Calculated properties

- Nb₂O₆SrTi₂ (No. 123), neutral Nb vacancy, 33-atom supercell, referenced to the pure elements: HSE (remark: doubtful: it includes the strain energy of another functional's geometry) formation energy E_f 2.22 eV
- CuInSn, (101)-oriented film, ≈11-Å-thick layer, film plane {111} in the underlying cubic frame, outermost In exchanged for Pd: r²SCAN (remark: doubtful) DOS near E_F (about ±0.2 eV) 0.390 states/eV per atom
- MgSeTe₂Zn₂ (No. 156), neutral antisite Zn on the Te sublattice (next to 3 Mg and 1 Zn), 24-atom supercell, referenced to the pure elements: PET-OMat-S (machine-learned potential) formation energy E_f 3.38 eV
- Ti2CuPt2 (Fmm2): GGA-PBEsol cell parameter a 3.933 Å, lattice parameter b 3.932 Å, c-axis lattice parameter 18.60 Å, D_calc 12.69 g/cm^3, average nearest-neighbour interatomic distance 2.685 Å, average bond length from Pt to its 12 closest atoms 2.736 Å